PBEsol run on copper diffusing along a symmetric Σ3 (112)[1-10] tilt boundary in FCC rhodium (remark: the same calculation in r2SCAN missed its lab check) finished: segregation energy from its most stable site in bulk Rh (negative if bound) = -0.17 eV
RPBE run on Be diffusion along the coincident-site Rh(111)/SiO2(0001) heterointerface (O-terminated α-quartz SiO2), domain-matched at 13:4 surface unit cells, 13.9° twist, SiO2 carrying strains of -1.5% and -1.5% (remark: the same calculation in r2SCAN missed its lab check; an idealized interface) finished: segregation energy from its most stable site in bulk Rh (negative if bound) = -2.97 eV
r2SCAN run on Si diffusion along the Rh(111)/N-terminated WC-type TaN(0001) coincidence interface, domain-matched at 16:13 surface unit cells, 13.9° twist, TaN carrying strains of 1.5% and 1.5% (remark: this method missed its lab check; an idealized interface) finished: segregation energy from its most stable site in bulk Rh (negative if bound) = -0.28 eV